First-principles data

With r²SCAN+SOC, we obtain for Au substituting for Pt (next to 4 Ge, 3 Pd and 3 Pt) in PdPt2NiGe2 in P3m1 (1 in 12) a substitution energy of 0.89 eV.

With PBEsol, we obtain for a rhodium atom occupying a nickel lattice site (RhNi) in nickel disilicide in Fm-3m (1 in 8) a substitution energy of -0.42 eV.

With HSE06, we obtain for a vanadium atom occupying a manganese lattice site in Y2ZnMnO6 in C2/m (1 in 4) a substitution energy of -2.55 eV.

With OFR2, we obtain for an indium atom occupying an aluminum lattice site (InAl) in beta-Mn-type Mo3Al2C (1 in 8) (remark: doubtful: it includes the strain energy of another functional's geometry) a substitution energy of 1.05 eV.

Calculations on a cadmium atom occupying a bismuth lattice site (CdBi) in Bi2Se3O10 in C2/c (1 in 4) with r2SCAN yield a substitution energy of 1.81 eV.

Calculations on an aluminum atom occupying a germanium lattice site (AlGe) in ZnInGeN3 in P21 (1 in 6) with HSE06 (remark: doubtful: it includes the strain energy of another functional's geometry) yield a substitution energy of -0.03 eV.

Calculations on S substituting for P in MgNiP in P63/mmc (1 in 8) with rVV10 (remark: doubtful: it includes the strain energy of another functional's geometry) yield a substitution energy of -0.56 eV.

With PET-OMat-S (machine-learned potential), we obtain for a titanium atom occupying a vanadium lattice site (Ti_V) in HfVGa in Imma (1 in 12) a substitution energy of -0.10 eV.

Calculations on a germanium atom occupying an arsenic lattice site (GeAs) in Sc4AsS2 in P21/m (1 in 4) with r²SCAN+D3(BJ) yield a substitution energy of 0.97 eV.

With r2SCAN, we obtain for a manganese atom occupying a cobalt lattice site (MnCo) in LaCoPdSb2 in Cmme (1 in 6) (remark: doubtful) a substitution energy of 0.32 eV.

With PBEsol, we obtain for Zn substituting for Au (site 1 of 3) in Ca3Au4 in R-3 (1 in 16) a substitution energy of 0.99 eV.

Calculations on Zr substituting for Sb (next to 6 Se) in Sb2Se2Te in R3m (1 in 14) with TM (remark: doubtful: it includes the strain energy of another functional's geometry) yield a substitution energy of -2.42 eV.

Calculations on an aluminum atom occupying a gallium lattice site (AlGa) in Au2GaSn2 in Cmc21 (1 in 6) with r²SCAN+D3(BJ) yield a substitution energy of -0.16 eV.

Calculations on Zn substituting for Ga (site 1 of 2) in InGa2Al3Sb6 in Pm (1 in 8) with HSE06 (remark: doubtful: it includes the strain energy of another functional's geometry) yield a substitution energy of 0.74 eV.

With SevenNet-l3i5 (machine-learned potential), we obtain for In substituting for Ga (site 2 of 6) in Ga6As5Sb in Pm (1 in 24) a substitution energy of 0.22 eV.

Calculations on a mercury atom occupying a zinc lattice site (HgZn) in CaAu2AgZn2 in P-3m1 (1 in 12) with r²SCAN+D3(BJ)-ATM yield a substitution energy of 0.30 eV.

With PBEsol, we obtain for S substituting for As (site 4 of 4) in Ga6AlAs7 in I-4m2 (1 in 14) a substitution energy of 0.14 eV.

Calculations on a silicon atom occupying a tellurium lattice site (SiTe) in B3 magnesium telluride (1 in 16) with PBEsol yield a substitution energy of 4.44 eV.

With AM05, we obtain for a barium atom occupying a rubidium lattice site (BaRb) in RbKAuSb in P21/m (1 in 8) (remark: doubtful: it includes the strain energy of another functional's geometry) a substitution energy of -0.09 eV.

Calculations on Al substituting for Ge in SrPt4Ge12 in Im-3 (1 in 24) with N12 (remark: doubtful: it includes the strain energy of another functional's geometry) yield a substitution energy of 0.19 eV.

Calculations on a phosphorus atom occupying a tellurium lattice site (PTe) (site 3 of 6) in MgHg2Te3 in P3m1 (1 in 18) with HSE06 (remark: doubtful: it includes the strain energy of another functional's geometry) yield a substitution energy of 1.72 eV.

Calculations on an aluminum atom occupying a tin lattice site (AlSn) (next to 3 Pd and 3 Rh) in La2Rh3PdSn2 in P3m1 (1 in 8) with OFR2 (remark: doubtful: it includes the strain energy of another functional's geometry) yield a substitution energy of -0.11 eV.

Calculations on a tin atom occupying a phosphorus lattice site (SnP) (site 2 of 3) in In4Al2P3As3 in Pmm2 (1 in 6) with LDA (remark: doubtful: it includes the strain energy of another functional's geometry) yield a substitution energy of 1.85 eV.

Calculations on Pb substituting for Zr (6-fold site) in Zr3AlC2 MAX phase in P63/mmc (1 in 18) with r²SCAN+SOC yield a substitution energy of 8.00 eV.

With PBEsol, we obtain for an yttrium atom occupying a calcium lattice site (YCa) in CaAgGe2 in Pnma (1 in 8) a substitution energy of -0.44 eV.

Calculations on a bromine atom occupying an oxygen lattice site (BrO) (2-fold site) in orthorhombic silver aluminate (1 in 16) with MACE-MPA-0+D3(BJ) (machine-learned potential) yield a substitution energy of 2.89 eV.

Calculations on a strontium atom occupying a titanium lattice site (SrTi) (next to 10 Pd and 4 Ti) in Ti3Pd5 in P4/mmm (1 in 12) with PET-MAD-S 1.6 (machine-learned potential) yield a substitution energy of 1.93 eV.

Calculations on a molybdenum atom occupying a rhodium lattice site (MoRh) in La2IrRhP2O2 in P-4m2 (1 in 4) with r²SCAN+rVV10 (remark: doubtful: it includes the strain energy of another functional's geometry) yield a substitution energy of -0.57 eV.

With r²SCAN+rVV10, we obtain for Ni substituting for Pd in HfZr2Pd in P4/mmm (1 in 8) a substitution energy of 0.88 eV.

Calculations on a germanium atom occupying an aluminum lattice site (GeAl) (next to 2 Co, 2 Ni and 4 Pt) in CoPt3Ni2Al6 in C2/m (1 in 12) with BEEF-vdW (remark: not the ground state; doubtful: it includes the strain energy of another functional's geometry) yield a substitution energy of 1.75 eV.

With PBEsol, we obtain for a zinc atom occupying a silver lattice site (ZnAg) in AgAlSiSe4 in I-4 (1 in 5) a substitution energy of 0.71 eV.

With PBEsol, we obtain for In substituting for Ga in VRh3Ga2 in P4/mmm (1 in 8) a substitution energy of 1.03 eV.